Calculated properties

crystal & space group & functional & absorption cross section per particle volume (C$_{abs}$/V) for a small sphere immersed in water, 400 to 700 nm [μm²/μm³] & absorption cross section per particle volume (C$_{abs}$/V) for a small sphere immersed in water, 700 to 1350 nm [μm²/μm³] \\
\hline
ordered Hg$_{0.25}$Cd$_{0.75}$O & Pmn2$_1$ & r²SCAN & 9.8 & 5.8 \\